Simulation summary

free-standing (101) slab of polar orthorhombic (Pca21) Hf0.5Zr0.5O2 with 8 cation layers, c-axis polarization, plane-by-plane Hf/Zr alternation, 2 extra F⁻ on the + surface and as many F in place of O on the − surface per 37 Å² cell / r2SCAN+rVV10 (remark: not checked against measurements; includes the effect of the field from its faces' net charge; the bare film is only metastable; it may have no barrier to the lower form; only metastable) / energy change from the bare film (per pair of charges put on the faces, taking up HF and giving off H2O, negative if favorable): -2.966 eV
free-standing (010) slab of polar orthorhombic (Pca21) HfO2 with 6 cation layers, c-axis polarization, 2 HCl added to each side of the slab, in-plane cell area 26 Å² / HSE06 on r2SCAN+rVV10 geometries (remark: not checked against measurements; the bare film is only metastable) / energy change from the bare film (per HCl taken up, negative if favorable): -1.698 eV
substrate-free ZrO2 film 4 cation layers thick, cut parallel to the (110) plane of the non-polar Pbcn crystal, top and bottom surfaces each with 2 H2O added per 39 Å², Miller indices of the 5.0 × 5.6 × 5.2 Å cell / r2SCAN+rVV10 (remark: this method missed its lab check; the Pbcn crystal isn't quite a minimum; the bare film is only metastable; it may have no barrier to the lower form; only metastable) / energy change from the bare film (per H2O taken up, negative if favorable): -1.961 eV